First-principles data

mBEEF gives CeZrPd₂Sb₂ [C2/m] a net magnetization of 0.00 μB per atom. AM05 gives Mn3GaN [P-4m2] (on the lattice of Mn3AgN) a net magnetization of 0.00 μB per atom.